Calculated properties

Q: What does PBE give for the yttrium hafnium titanium oxide Y2HfTiO7 (#8) (+1% biaxial strain in the (100) plane, other dimensions held)?
A: The mh* (harmonic average over directions) is 1.535 m_0.